Computed values

With DD-r2SCAN, we obtain for hafnium at the silicon position adjacent to an interstitial fluorine atom (Hf_Si–F_i) in alpha-quartz silica (net spin 1 μB at charge 0 and 0 μB at charge -1, in a metastable form at charge -1) (remark: such values missed their lab check) a ΔE_rel at q = 0, initial geometry q = -1 of 1.81 eV, a HR factor, q = 0, starting at the q = -1 geometry of 48, a ħω_eff, charge state q = 0, along the 0/-1 configuration coordinate of 33 meV, a ΔE_rel at q = -1, initial geometry q = 0 of 2.12 eV, a HR factor, q = -1, starting at the q = 0 geometry of 55 and a ħω_eff, charge state q = -1, along the 0/-1 configuration coordinate of 34 meV.